compound; symmetry; case; functional; calculated band gap with SOC [eV]; calculated band gap bowing parameter [eV]
CdxZn1−xTe (x = 0.486); F-43m; random alloy; HSE; 1.62; 0.27